tetragonal SrLi2SiTe4 (space group I-42m, tetragonal) was studied in HSE06, where its computed least direct gap equals 1.26 eV.
rhombohedral B3AsSe2 (space group R3m, rhombohedral) was studied in HSE06, where its computed least direct gap equals 2.97 eV.